{"formula": "Cl-terminated α-cristobalite SiO2(101) (4.9 Cl/nm²)", "case": "reaction Cl* + Hf(MeCp)2Me(OMe) → Me* + Hf(MeCp)2Cl(OMe) (Hf(MeCp)2Me(OMe) = methoxo(methyl)bis(methylcyclopentadienyl)hafnium), 1.63 nm² cell", "xc": "optB88-vdW//r2SCAN+rVV10", "remark": "r2SCAN+rVV10 missed its lab check on barriers; a higher saddle may lie on the way", "activation barrier (from the adsorbed state) [eV]": 1.09, "transition-state energy (relative to the separated reactants) [eV]": 0.22}
{"formula": "amorphous HfO2 with 6.7 OH/nm²", "case": "reaction O-H* + LaCp3 → O-La(C5H5)2* + CpH (LaCp3 = tris(cyclopentadienyl)lanthanum) at a full inhibitor layer of aniline (bound by aniline + OH* → C6H6N* + H2O; 4.2 per nm²), 1.19 nm² cell", "xc": "rev-vdW-DF2//r2SCAN+rVV10", "remark": "not checked against measurements; a surface atom is drawn up, over an unknown barrier; an unconfirmed saddle; one patch of a glass that a learned potential made", "transition-state energy (relative to the separated reactants) [eV]": 1.89, "activation barrier (from the adsorbed state) [eV]": 2.65, "shift of the transition-state energy by the inhibitor (inhibited less uninhibited surface, each at its best site) [eV]": 2.77}
{"formula": "bare TiN(100)", "case": "reaction [C4H11Si]* + Ru(tmm)(CO)3 → [C4H11Si]Ru(tmm)(CO)2* + CO (Ru(tmm)(CO)3 = tricarbonyl(trimethylenemethane)ruthenium) at a full inhibitor layer of butylsilane (bound by SiH3(nBu) → SiC4H11* + ½ H2; 5.6 per nm²), less one molecule per cell,, 1.78 nm² cell, gas at 10 Pa", "xc": "transition-state theory on optB88-vdW//r2SCAN+rVV10", "remark": "not checked against measurements; from a constrained structure, not a true saddle; with estimated vibrations", "log10 of the rate constant of the reaction from the adsorbed state in s⁻¹ (250 °C)": -33.8}
{"formula": "clean (110) surface of tungsten", "case": "reaction [C8H17S]* + Hf(NMe2)4 → NMe2* + [C8H17S]Hf(NMe2)3 (Hf(NMe2)4 = tetrakis(dimethylamido)hafnium) at a full inhibitor layer of 1-octanethiol (bound by OctSH → C8H17S* + ½ H2; 6.1 per nm²), less one molecule per cell,, 1.48 nm² cell, gas at 10 Pa", "xc": "transition-state theory on rev-vdW-DF2//r2SCAN+rVV10", "remark": "not checked against measurements; an inhibitor lifts off the surface, over an unknown barrier; from a constrained structure, not a true saddle; with estimated vibrations", "log10 of the rate constant of the reaction from the adsorbed state in s⁻¹ (250 °C)": -54.8}